Simulation summary

Mg₄La₂PtCu(010) in No. 38, 8.7 Å thick layer; mBEEF (remark: doubtful); DOS within ~0.2 eV of E_F 0.664 states/eV per atom
tellurium(311) in No. 221, 10.5 Å thick layer; r2SCAN+D3(BJ)+SOC; DOS within ~0.2 eV of E_F 0.471 states/eV per atom
Co₄PtNi₈(100) in No. 12, 7.8 Å thick layer; HSE06; DOS within ~0.2 eV of E_F 0.201 states/eV per atom; near-E_F spin polarization 10.94 %; maximum atom-resolved spin moment 2.282 μB
YAuAgIn, (110) film, about 10 Å thick, with Cd for the outermost Ag; HSE06; DOS within ~0.2 eV of E_F 0.403 states/eV per atom
U₂Rh₂In(100) in No. 127, 11.3 Å thick layer; PBEsol; DOS within ~0.2 eV of E_F 2.253 states/eV per atom; near-E_F spin polarization 64.49 %; maximum atom-resolved spin moment 2.035 μB
Sc₄ZrN₅(010) in No. 71, 8.9 Å thick layer; r2SCAN; DOS within ~0.2 eV of E_F 0.149 states/eV per atom
CaNbB₄, (112̄0)-oriented slab, thickness ≈ 8 Å, Sr substituted for the outermost Ca; PBEsol; DOS within ~0.2 eV of E_F 0.416 states/eV per atom
SrCa2Ga in P4/mmm, (110) surface, 10.6 Å film; HSE06; DOS within ~0.2 eV of E_F 0.582 states/eV per atom
PtPd₂Te₆ in No. 148; LDA; DOS within ~0.2 eV of E_F 0.488 states/eV per atom
AuAl₈ in No. 139; r2SCAN; DOS within ~0.2 eV of E_F 0.306 states/eV per atom
Mg2Au3Ag4 in C2/m, (001) surface, 8.1 Å film; HSE12s+SOC; DOS within ~0.2 eV of E_F 0.302 states/eV per atom
Ag3CuIn3 in P63/mmc, (10-11) surface, 7.6 Å film; rev-vdW-DF2; DOS within ~0.2 eV of E_F 0.432 states/eV per atom
IrNi₅Zn₄(101) in No. 123, 7.8 Å thick layer; HSE06; DOS within ~0.2 eV of E_F 0.360 states/eV per atom
IrCo₃Ni in No. 160; BEEF-vdW; DOS within ~0.2 eV of E_F 1.277 states/eV per atom; near-E_F spin polarization -42.45 %; maximum atom-resolved spin moment 1.732 μB
half-Heusler HoNiBi; PBEsol+SOC; DOS within ~0.2 eV of E_F 1.316 states/eV per atom; maximum atom-resolved spin moment 3.525 μB; maximum on-site orbital magnetic moment (absolute value) 3.794 μB
NiAgSe3 in C2/m, (010) surface, 11.6 Å film; BEEF-vdW; DOS within ~0.2 eV of E_F 0.699 states/eV per atom